Calculated properties

Within HSE06, orthorhombic rubidium potassium sodium fluoride (RbKNaF<sub>3</sub>) in Imm2, orthorhombic is found to have a volume of 20.0 Å³ per atom.